Compound  System  Theory  Remark  Transition level above valence band of ZnO (+5/+3) [eV]
N at an O vacancy near the interface of amorphous Al2O3 with ZnO(11-20)  d_int = 0.5 Å (in a-Al2O3, from interface #1)  HISS  one site in one model; the glass itself may hold the carrier; the defect moves or rebonds away from this site; includes a wider rearrangement of the stack; the same calculation in HSE06 missed its lab check  0.81